crystal & functional & remark & result \\
\hline
I4/mmm In(101) on F-43m InAs(111)A & r2SCAN+rVV10 with HSE06 band edges & this method failed a lab check: a barrier's change between two metals on one substrate & E$_{c}$ − E$_{F}$ at the interface -0.161 eV; E$_{F}$ − E$_{v}$ at the interface 0.452 eV \\
orthorhombic CaH$_{2}$(011)/double perovskite Ca$_{3}$WO$_{6}$(10$\bar{1}$) stack & r2SCAN+rVV10 & - & ideal work of separation 1.79 J/m^2; minimum interfacial distance 2.24 Å; interface dipole -0.247 eV \\